Calculated properties

Task: estimate the r²SCAN result for MgF2 in P42/mnm (rutile-type structure, in tension along [001], other stresses relaxed) (remark: past the first instability in r2SCAN).
Answer: transverse strain perpendicular to the loading direction and to [100] at 35% tensile strain -6.1 %, transverse strain perpendicular to the loading direction and to [100] at 37.5% tensile strain -6.3 % and transverse strain perpendicular to the loading direction and to [100] at 40% tensile strain -6.5 %

Task: estimate the r²SCAN result for the tungsten carbide WC in P-6m2 (WC-type structure, in tension along [10-11], other stresses relaxed).
Answer: transverse strain perpendicular to the loading direction and to [-12-10] at 13.8% tensile strain -3.1 % and transverse strain perpendicular to the loading direction and to [-12-10] at 15% tensile strain -3.7 %

Task: estimate the r²SCAN result for Ti2AlN in P63/mmc (MAX-phase structure, in tension along [2-1-10], other stresses relaxed).
Answer: lateral strain in the [0001] direction at 1% elongation -0.3 %, lateral strain in the [0001] direction at 2.5% elongation -0.6 %, lateral strain in the [0001] direction at 5% elongation -1.3 %, lateral strain in the [0001] direction at 7.5% elongation -1.8 %, lateral strain in the [0001] direction at 10% elongation -2.5 % and lateral strain in the [0001] direction at 12.5% elongation -3.1 %

Task: estimate the r²SCAN result for BAs in F-43m (under a constant hydrostatic pressure of 8 GPa, in tension along [100], other stresses relaxed, stress and strain counted from the hydrostatic state).
Answer: transverse strain perpendicular to the loading direction and to [010] at 30% tensile strain -2.6 %, transverse strain perpendicular to the loading direction and to [010] at 32.5% tensile strain -3.0 %, transverse strain perpendicular to the loading direction and to [010] at 35% tensile strain -3.5 % and transverse strain perpendicular to the loading direction and to [010] at 37.5% tensile strain -4.4 %

Q: What does r²SCAN give for GeTe in R3m (polar rhombohedral structure, in tension along [10-11], other stresses relaxed)?
A: The transverse strain perpendicular to the loading direction and to [-12-10] at 1% tensile strain is 0.0 %, the transverse strain perpendicular to the loading direction and to [-12-10] at 2.5% tensile strain is 0.0 %, the transverse strain perpendicular to the loading direction and to [-12-10] at 5% tensile strain is -0.2 %, the transverse strain perpendicular to the loading direction and to [-12-10] at 7.5% tensile strain is -0.3 %, the transverse strain perpendicular to the loading direction and to [-12-10] at 10% tensile strain is -0.5 % and the transverse strain perpendicular to the loading direction and to [-12-10] at 12.5% tensile strain is -0.4 %.

Q: What does r²SCAN give for VN in Fm-3m (in tension along [110], other stresses relaxed) (remark: in r2SCAN the structure is unstable, or nearly so, even before it's strained)?
A: The transverse strain perpendicular to the loading direction and to [001] at 45% tensile strain is -6.3 % and the transverse strain perpendicular to the loading direction and to [001] at 47.5% tensile strain is -6.1 %.

Task: estimate the r²SCAN result for an ordered alloy with Si on 1 of 8 In sites in indium phosphide InP in F-43m (neutral In7SiP8 cell of symmetry F-43m, in tension along [111], other stresses relaxed).
Answer: transverse strain perpendicular to the loading direction and to [1-10] at 15% tensile strain -2.8 %, transverse strain perpendicular to the loading direction and to [1-10] at 15.6% tensile strain -2.8 %, transverse strain perpendicular to the loading direction and to [1-10] at 16.2% tensile strain -2.8 %, transverse strain perpendicular to the loading direction and to [1-10] at 17.5% tensile strain -2.9 %, transverse strain perpendicular to the loading direction and to [1-10] at 20% tensile strain -2.8 % and transverse strain perpendicular to the loading direction and to [1-10] at 22.5% tensile strain -2.8 %

Task: estimate the r²SCAN result for the niobium silicide NbSi2 in P6222 (C40 structure, in tension along [2-1-10], other stresses relaxed).
Answer: lateral strain in the [0001] direction at 1% elongation -0.2 %, lateral strain in the [0001] direction at 2.5% elongation -0.4 %, lateral strain in the [0001] direction at 5% elongation -0.8 %, lateral strain in the [0001] direction at 7.5% elongation -1.1 %, lateral strain in the [0001] direction at 10% elongation -1.4 % and lateral strain in the [0001] direction at 12.5% elongation -1.8 %

Task: estimate the r²SCAN result for the indium arsenide InAs in F-43m (under a constant hydrostatic pressure of 8 GPa, in tension along [100], other stresses relaxed, stress and strain counted from the hydrostatic state) (remark: past the first instability in r2SCAN).
Answer: lateral strain in the [010] direction at 32.5% elongation -11.2 %

Task: estimate the r²SCAN result for the niobium nitride NbN in Fm-3m (under a constant hydrostatic pressure of 4 GPa, in tension along [111], other stresses relaxed, stress and strain counted from the hydrostatic state) (remark: in r2SCAN the structure is unstable, or nearly so, even before it's strained).
Answer: transverse strain perpendicular to the loading direction and to [1-10] at 15% tensile strain -5.4 %, transverse strain perpendicular to the loading direction and to [1-10] at 17.5% tensile strain -6.1 %, transverse strain perpendicular to the loading direction and to [1-10] at 20% tensile strain -6.6 %, transverse strain perpendicular to the loading direction and to [1-10] at 22.5% tensile strain -7.0 %, transverse strain perpendicular to the loading direction and to [1-10] at 25% tensile strain -7.4 % and transverse strain perpendicular to the loading direction and to [1-10] at 27.5% tensile strain -7.7 %

Q: What does r²SCAN give for the Pt-Al compound PtAl2 in Fm-3m (fluorite-type structure, in compression along [111], other stresses relaxed) (remark: past the first instability in r2SCAN)?
A: The lateral strain ε_lat parallel to [1-10] at 20% axial shortening is 6.9 %, the lateral strain ε_lat parallel to [1-10] at 22% axial shortening is 7.6 % and the lateral strain ε_lat parallel to [1-10] at 24% axial shortening is 8.5 %.